clean GaN (10-10) facet, reaction NH3(g) → NH2* + H* (dissociative adsorption; NH2 goes to the In atom and H to the N atom) at two bonded surface atoms (bare In and bare N), periodic surface cell, 1.32 nm² by r2SCAN+rVV10 -> Bader charge of the reacting In atom at the transition state 1.63 e, Bader charge of the reacting H atom at the transition state 0.50 e
otherwise clean A-face InP(111) in the 2×2 reconstruction, reaction C2H5* → H* + C2H4(g) (β-hydride elimination; the group's β H atom goes to a surface P atom that is bonded to its site) at two bonded surface atoms (In-C2H5 and bare P), periodic surface cell, 1.80 nm² by r2SCAN+rVV10 -> Bader charge of the reacting In atom at the transition state 0.96 e, Bader charge of the reacting P atom at the transition state -0.56 e, Bader charge of the reacting H atom at the transition state -0.08 e